Task: estimate the DFT-r2SCAN result for monoclinic ZrSrSi2O7 in C2 (remark: without LO-TO splitting).
Answer: top optical phonon 979 cm-1

Task: estimate the DFT-r2SCAN result for Ba2LaNbO6 in I4/m (+1.6% uniaxial strain along [100], other dimensions held) (remark: without LO-TO splitting).
Answer: top optical phonon 758 cm-1

Task: estimate the DFT-r2SCAN result for cubic InAgNi in F-43m.
Answer: volume 18.3 Å³/atom

Task: estimate the DFT-PBEsol result for Fe3PbSn2 in P6/mmm (remark: not the ground state).
Answer: elastic constant C13 50.46 GPa, elastic constant C33 203.2 GPa, elastic constant C44 53.96 GPa, largest spin moment on one atom 1.976 μB, Poisson's ratio (Hill average) 0.274 and longitudinal speed of sound in a polycrystal 4.395 km/s

Task: estimate the HSE12+SOC result for tetragonal Y2NBi in P4/nmm (-2% biaxial strain in the (110) plane).
Answer: calculated band gap 0.00 eV

Task: estimate the DFT-r2SCAN result for tetragonal Zn2AgMgSe4 in I-42m.
Answer: lattice constant a 5.640 Å, lattice constant c 12.27 Å, density 4.925 g/cm³ and mean distance to the nearest neighbour 2.483 Å

Q: What does WC give for hexagonal SnRh in P6_3/mmc (remark: doubtful)?
A: The mean Fermi velocity is 7.776 10⁵ m/s.

Q: What does RPA@r2SCAN give for K2ScH5 in P4/mmm?
A: The energy of formation is -0.33 eV/atom.

Task: estimate the DFT-r2SCAN result for triclinic Al2GaIn5O12 in P1 (+2% biaxial strain in the (100) plane).
Answer: lattice constant a 5.975 Å, lattice constant b 6.240 Å, lattice constant c 6.271 Å, density 6.324 g/cm³, mean distance to the nearest neighbour 1.973 Å and shortest distance from O to its first shell of neighbours 1.883 Å

Q: What does r2SCAN+D4 give for orthorhombic Ca2SrO3 in Immm?
A: The calculated band gap is 3.41 eV.

Task: estimate the DFT-r2SCAN result for monoclinic YLaRb2Te4 in P2/m.
Answer: hole mass (harmonic mean over directions) 0.450 m_e

Q: What does DFT-r2SCAN give for Sn4AsI2Br3 in C2/m?
A: The mean electron mass is 0.18 m_e.

Q: What does DFT-HSE06 give for tetragonal AlIn2Ir3 in P4/mmm (+2.4% biaxial strain in the (001) plane)?
A: The calculated band gap is 0.00 eV.

Task: estimate the DFT-PBEsol result for rhombohedral LaCaNS in R3m.
Answer: energy of formation -1.76 eV/atom

Q: What does PET-OMat-S (machine-learned potential) give for tetragonal lithium arsenate in I-42m?
A: The shear modulus (Hill average) is 42.82 GPa, the Young's modulus (Hill average) is 105.7 GPa, the elastic constant C11 is 102.4 GPa, the elastic constant C12 is 45.26 GPa, the elastic constant C13 is 49.72 GPa and the elastic constant C33 is 103.8 GPa.

Q: What does DFT-HSE06 give for tetragonal NbTiCN in P4mm?
A: The volume is 10.3 Å³/atom.